{"compound": "BaCu2EuF2Se2", "space_group": "P4mm, No. 99", "system": "+1% biaxial strain in the (001) plane", "method": "PET-OMat-S (machine-learned potential)", "mean atomic volume [Å³/atom]": 19.6}
{"compound": "Ga8P7Sb", "space_group": "I-42m, No. 121", "system": "+1.6% biaxial strain in the (001) plane", "method": "DFT-PBEsol", "mean atomic volume [Å³/atom]": 21.4}